Rb2KPdF6 (I4/m), neutral F vacancy (2-fold site), 30-atom cell by r²SCAN+rVV10 => density of states within about 0.4 eV of the Fermi energy 0.212 states/eV per atom
Zr₂NiAsP (P6₃/mmc, no. 194) by BEEF-vdW => density of states within about 0.2 eV of the Fermi energy 0.202 states/eV per atom